* corundum (aluminium oxide), Ge substitutional on Al next to a Ga substitutional on Al, charge 0, spin 1/2, about C3 symmetry, nucleus: O with 3 Al at 1.83 to 1.96 Å and 1 Ge at 1.97 Å, 1.97 Å from the atom with the most spin, mean of 3 alike: PBEsol on HSE06 geometries (remark: this charge is never the stable one) isotropic ¹⁷O hyperfine constant A_iso -120 MHz, anisotropic part b of the ¹⁷O hyperfine interaction (A∥ = a_iso + 2b) -18.6 MHz, ¹⁷O nuclear quadrupole coupling e²Qq/h 2.45 MHz, spin-up minus spin-down electron count in the atom's Voronoi cell 0.117 electrons
* monoclinic ZrO2 (space group P21/c), Cr on Zr's site, charge -1, spin 3/2, about C1 symmetry, nucleus: O with 1 Cr at 2.05 Å and 2 Zr at 2.06 to 2.14 Å, 2.05 Å from the atom with the most spin: DFT-HSE06 isotropic ¹⁷O hyperfine constant A_iso 3.59 MHz, anisotropic part b of the ¹⁷O hyperfine interaction (A∥ = a_iso + 2b) 1.24 MHz, ¹⁷O nuclear quadrupole coupling e²Qq/h -2.66 MHz, ηQ 0.31, spin-up minus spin-down electron count in the atom's Voronoi cell 0.009 electrons, Ns↑ − Ns↓ in the atom's PAW sphere -0.002 electrons
* monoclinic hafnium dioxide (space group No. 14), Sr substitutional on Hf next to a Si substitutional on Hf, charge -1, spin 1/2, about C1 symmetry, nucleus: O with 1 O at 2.08 Å and 3 Hf at 2.10 to 2.16 Å, with the most spin: PBEsol on HSE06 geometries (remark: this charge is never the stable one) isotropic ¹⁷O hyperfine constant A_iso -55.5 MHz, anisotropic part b of the ¹⁷O hyperfine interaction (A∥ = a_iso + 2b) -73.1 MHz, ¹⁷O nuclear quadrupole coupling e²Qq/h -5.84 MHz, spin-up minus spin-down electron count in the atom's Voronoi cell 0.457 electrons